Computed values

[rVV10] In2TeSe [Cm], sheet, 4 layers: reciprocal of the direction-averaged inverse hole effective mass = 0.446 mₑ
[DFT (r2SCAN)] epsilon-iron, rhodium on a lattice site (Rh_{Fe}), 1/36 substitution (remark: doubtful: it includes the strain energy of another functional's geometry): energy of substitution = -4.59 eV
[DFT-PBEsol] tetragonal intermetallic Cu2PdCo4Ni [#123]: average volume per atom = 11.2 Å³ per atom
[DFT (LDA)] monoclinic rubidium sodium iodide RbNa4I5 [#12], (110) surface, 8.8 Å slab: CBM depth below vacuum = 2.26 eV
[rVV10] TaSn2S4Se2 [C2/m]: average volume per atom = 24.2 Å³ per atom
[vdW-DF-cx] cubic potassium sodium antimonide KNa2Sb [#225], (110) surface, 5.4 Å slab: theoretical lowest direct bandgap = 0.646 eV [observed: KNa2Sb (cubic, AlCu2Mn type, Fm-3m): band gap = 1.0 eV (p-type)]
[DFT (r2SCAN)] trigonal barium aluminum tin hydride BaAlSnH [#156], (11-20) surface, 6.9 Å slab: γ_surf = 0.79 J/m2
[hybrid DFT (HSE06)] orthorhombic barium strontium germanide BaSrGe3 [#63] (remark: doubtful: it includes the strain energy of another functional's geometry): ΔEf = -0.54 eV atom⁻¹